tetragonal ZrTiCo₂As₂ (No. 115) by r2SCAN => lowest optical phonon frequency at Γ (imaginary shown as negative) 141.5 cm⁻¹, mean clamped-ion dielectric constant 17.47, polarization-averaged long-wavelength refractive index 4.179
tetragonal InAlPSb (No. 115) by PBEsol+D3(BJ) => lowest optical phonon frequency at Γ (imaginary shown as negative) 42.82 cm⁻¹
cubic PbTiO₃ by PBEsol (remark: doubtful) => lowest optical phonon frequency at Γ (imaginary shown as negative) -146.9 cm⁻¹
orthorhombic HfSiO₄ (No. 65) by PET-OMAD-S (machine-learned potential) => lowest optical phonon frequency at Γ (imaginary shown as negative) 141.1 cm⁻¹
PdPt3Si4 (Pm) by PET-OMat-S (machine-learned potential) => lowest optical phonon frequency at Γ (imaginary shown as negative) 10.80 cm⁻¹
rhombohedral Ga₂Al₅As₅Sb₂ (No. 160) by PET-OMAD-S (machine-learned potential) => lowest optical phonon frequency at Γ (imaginary shown as negative) 31.52 cm⁻¹
monoclinic SnTiReTe₆ (No. 8) by PET-OMat-S (machine-learned potential) => lowest optical phonon frequency at Γ (imaginary shown as negative) 40.53 cm⁻¹
naquite (FeSi), ε = -3% along [001], all other strain components zero by SevenNet-0 (machine-learned potential) => lowest optical phonon frequency at Γ (imaginary shown as negative) 110.9 cm⁻¹
trigonal MgZnAsI (No. 156) by LDA => lowest optical phonon frequency at Γ (imaginary shown as negative) 26.42 cm⁻¹
rhombohedral PbSn (No. 166), -1.5% isotropic strain within the (101̄0) plane by LDA => lowest optical phonon frequency at Γ (imaginary shown as negative) 33.05 cm⁻¹
BaPbHf2O6 (P4/mmm), -4.5% biaxial strain in the (001) plane, other dimensions held by MACE-MPA-0 (machine-learned potential) => lowest optical phonon frequency at Γ (imaginary shown as negative) -57.57 cm⁻¹
cubic RuTe₂ by SevenNet-l3i5 (machine-learned potential) => lowest optical phonon frequency at Γ (imaginary shown as negative) 66.54 cm⁻¹
hcp Ru (P63/mmc) by PBEsol => lowest optical phonon frequency at Γ (imaginary shown as negative) 201.4 cm⁻¹
monoclinic Sn₅ZnO₆ (No. 8) by MACE-MPA-0 (machine-learned potential) => lowest optical phonon frequency at Γ (imaginary shown as negative) 36.51 cm⁻¹
NbWMo2 (Fm-3m) by PET-MAD-S 1.6 (machine-learned potential) => lowest optical phonon frequency at Γ (imaginary shown as negative) 163.6 cm⁻¹
hexagonal Co₂AgAl (No. 187) by EAM (force field) => lowest optical phonon frequency at Γ (imaginary shown as negative) 79.28 cm⁻¹